Computed values

Calculations on the point defect Sb_Zn in zinc telluride (ZnTe) (F-43m) (ground-state configuration in each charge state) with DD-r²SCAN (remark: not checked against measurements) yield a transition level above valence band (+1/0) of 1.40 eV, a pressure coefficient of the transition level's height above the valence band (+1/0) of -33 meV/GPa and a pressure coefficient of the transition level's depth below the conduction band (+1/0) of 138 meV/GPa.